PBEsol run on Pb3InLa6 in Pmm2, #25 finished: shear modulus (VRH average) = 18.17 GPa, VRH Young's modulus = 47.43 GPa, polycrystalline Poisson's ratio ν (Hill average) = 0.305, polycrystalline P-wave velocity = 2.834 km s⁻¹, transverse elastic wave velocity in the polycrystal = 1.500 km s⁻¹, Debye temperature derived from elastic moduli = 156.8 K
PET-OMat-S (machine-learned potential) run on ordered Ga1.5Al0.5Se0.5Te2.5 in Cm, #8 finished: shear modulus (VRH average) = 14.94 GPa, VRH Young's modulus = 36.00 GPa, polycrystalline Poisson's ratio ν (Hill average) = 0.205, polycrystalline P-wave velocity = 2.867 km s⁻¹, transverse elastic wave velocity in the polycrystal = 1.746 km s⁻¹, Debye temperature derived from elastic moduli = 180.3 K
PET-OMat-S+D3(BJ) (machine-learned potential) run on CsRbCd2As2 in P-3m1 finished: shear modulus (VRH average) = 17.11 GPa, VRH Young's modulus = 42.08 GPa, single-crystal elastic constant C11 = 68.69 GPa, single-crystal elastic constant C12 = 24.27 GPa, single-crystal elastic constant C13 = 8.75 GPa, single-crystal elastic constant C33 = 33.22 GPa
PET-OMat-S (machine-learned potential) run on Ni2NbTi3 in P4/mmm, #123 finished: shear modulus (VRH average) = 25.00 GPa, VRH Young's modulus = 70.83 GPa, single-crystal elastic constant C11 = 164.7 GPa, single-crystal elastic constant C12 = 158.5 GPa, single-crystal elastic constant C13 = 112.0 GPa, single-crystal elastic constant C33 = 180.9 GPa
Stillinger-Weber (force field) run on ordered CdS0.8Te0.2 in I-4, #82 finished: shear modulus (VRH average) = 35.42 GPa, VRH Young's modulus = 88.00 GPa, single-crystal elastic constant C11 = 99.92 GPa, single-crystal elastic constant C12 = 33.28 GPa, single-crystal elastic constant C13 = 37.29 GPa, single-crystal elastic constant C33 = 96.32 GPa
PET-OMAD-S (machine-learned potential) run on Ru2ZrLu in Fm-3m, #225 finished: shear modulus (VRH average) = 67.66 GPa, VRH Young's modulus = 177.9 GPa, maximum phonon frequency at Γ (simulation cell) = 179.9 cm⁻¹, LuRu–ZrRu mixing energy (Pm-3m endmembers as reference) = -18.57 meV per atom, polycrystalline Poisson's ratio ν (Hill average) = 0.315, polycrystalline P-wave velocity = 4.704 km s⁻¹
PBEsol run on InCu4La in F-43m, #216 finished: shear modulus (VRH average) = 42.38 GPa, VRH Young's modulus = 112.2 GPa, single-crystal elastic constant C11 = 149.7 GPa, single-crystal elastic constant C12 = 84.75 GPa, single-crystal elastic constant C44 = 50.63 GPa, polycrystalline Poisson's ratio ν (Hill average) = 0.324
PET-OMat-S (machine-learned potential) run on IrAlS in Pmn21 finished: shear modulus (VRH average) = 74.41 GPa, VRH Young's modulus = 188.3 GPa, polycrystalline Poisson's ratio ν (Hill average) = 0.265, polycrystalline P-wave velocity = 5.253 km s⁻¹, transverse elastic wave velocity in the polycrystal = 2.969 km s⁻¹, Debye temperature derived from elastic moduli = 386.4 K
MACE-MPA-0 (machine-learned potential) run on Al5Rh4Ni in P4/m, #83 (remark: doubtful: the cell is unstable against strain in DFT) finished: shear modulus (VRH average) = 94.25 GPa, VRH Young's modulus = 243.3 GPa, single-crystal elastic constant C11 = 314.2 GPa, single-crystal elastic constant C12 = 120.2 GPa, single-crystal elastic constant C13 = 144.1 GPa, single-crystal elastic constant C33 = 298.7 GPa
PET-OMAD-S (machine-learned potential) run on PtAg7 in Fm-3m, #225 finished: shear modulus (VRH average) = 45.94 GPa, VRH Young's modulus = 123.6 GPa, single-crystal elastic constant C11 = 169.1 GPa, single-crystal elastic constant C12 = 115.6 GPa, single-crystal elastic constant C44 = 65.99 GPa, polycrystalline Poisson's ratio ν (Hill average) = 0.346
MACE-MPA-0 (machine-learned potential) run on In2Ca2O5 in I-42m, #121 finished: shear modulus (VRH average) = 25.66 GPa, VRH Young's modulus = 70.61 GPa, single-crystal elastic constant C11 = 109.0 GPa, single-crystal elastic constant C12 = 73.20 GPa, single-crystal elastic constant C13 = 90.97 GPa, single-crystal elastic constant C33 = 158.1 GPa
PET-OMAD-S (machine-learned potential) run on PtRu3 in Pm-3m, #221 finished: shear modulus (VRH average) = 201.5 GPa, VRH Young's modulus = 496.7 GPa, maximum phonon frequency at Γ (simulation cell) = 182.8 cm⁻¹, ΔE_mix vs. Fm-3m Pt and Fm-3m Ru = -0.101 meV per atom, polycrystalline Poisson's ratio ν (Hill average) = 0.232, polycrystalline P-wave velocity = 6.189 km s⁻¹